| Crystal | Case | Theory | d(Cl–Al) for the 4 closest Al atoms [Å] | Stretching force constant between chlorine and each of its 4 nearest aluminum atoms [eV/Å²] |
|---|---|---|---|---|
| B3 aluminum phosphide | Cl_P center, charge state +2 | HSE06 | 2.64 | -0.6 |